DFT results

Al2O3 [R-3], (11-20) surface, 4.8 Å film by GGA-PBE => ionization energy 6.97 eV
half-Heusler TiPtGe [F-43m], (110) surface, 10.4 Å film by LDA => ionization energy 4.54 eV
low cristobalite (silica), (1 0 0) slab, 5.1 Å thin film by LAK => ionization energy 9.00 eV; vs experimental value: SiO2 (amorphous): ionisation energy = 9.4 eV
(1 1 0)-oriented NaCl-type strontium selenide surface, 11.0 Å thin film by HSE06@PBE => ionization energy 4.63 eV
γ-GaSe [R3m], sheet, 3 layers by HSE06@PBE => ionization energy 5.67 eV; vs experimental value: GaSe (phase not stated): ionisation energy = 5.4 eV
Pb5Se3Te2 [C2/m], (100) surface, 6.4 Å film by GGA-PBEsol => ionization energy 4.70 eV
ordered WS0.5Se1.5 [Pmn21, No. 31], 2D form, 3L by r2SCAN+D3(BJ) (remark: doubtful) => ionization energy 5.46 eV
zinc-blende MgSe [F-43m], (110) surface, 8.4 Å film by GGA-PBEsol => ionization energy 6.32 eV
(11-20)-oriented potassium metaantimonate surface [R-3, No. 148], 11.0 Å thin film by r²SCAN => ionization energy 6.62 eV
BN [F-43m], (110) surface, 11.5 Å film by HSE06@PBE => ionization energy 7.59 eV
Ge2Sc2SeTe4 [Cm], (010) surface, 11.5 Å film by r²SCAN => ionization energy 5.12 eV
(10-10)-oriented CdSn2Te3 surface [P-3m1, No. 164], 3.9 Å thin film by GGA-PBE => ionization energy 4.55 eV
Nb2W3S5Se5 [Cm, No. 8], 2D form, 1-layer slab by PBE+D3(BJ) (remark: doubtful) => ionization energy 5.52 eV
1T-hafnium diselenide [P-3m1, No. 164], 2D form, 2L by LDA => ionization energy 5.69 eV
Pb2SnO3 [P21/m, No. 11], 2D form, 2L by rev-vdW-DF2 => ionization energy 4.21 eV
magnesium iodide, Br on the I site in a sheet, substituted fraction x = 1/24 by GGA-PBE => ionization energy 6.47 eV
(0 1 0)-oriented Cs2HfS3 surface [P21/m, No. 11], 7.7 Å thin film by HSE06@PBE => ionization energy 4.99 eV
I-Cu2WS4 [I-42m], sheet, 4 layers by LDA => ionization energy 5.89 eV
(11-20)-oriented ordered Ga0.4Al0.6As0.8Sb0.2 surface [R3m, No. 160], 4.1 Å thin film by PBE+D4 => ionization energy 5.41 eV
(0 1 0)-oriented potassium cadmium trichloride surface [Pnma, No. 62], 4.1 Å thin film by GGA-PBE => ionization energy 7.55 eV
(0001)-oriented ScInO3 surface [R-3, No. 148], 9.5 Å thin film by RPBE => ionization energy 6.20 eV
calcium bromide, neutral vacancy on the Br sublattice in a sheet, simulation box of 36 atoms by HSE (remark: doubtful) => ionization energy 4.49 eV
CdHgS2, (11-20) film, about 8 Å thick ({110} on the underlying cubic axes), with Te for the outermost S by HSE06@PBE => ionization energy 5.31 eV
(0 0 1)-oriented orthorhombic perovskite strontium zirconate surface [Pnma, No. 62], 11.5 Å thin film by GGA-PBEsol => ionization energy 5.83 eV